First-principles data

With DFT-LDA, we obtain for hexagonal CdK2 (space group P6/mmm) (remark: without LO-TO splitting) a maximum zone-center phonon frequency (no LO-TO splitting) of 125 1/cm. Calculations on monoclinic Sn2Zn2As3P (space group C2) with PET-OMat-S (machine-learned potential) (remark: without LO-TO splitting) yield a maximum zone-center phonon frequency (no LO-TO splitting) of 305 1/cm.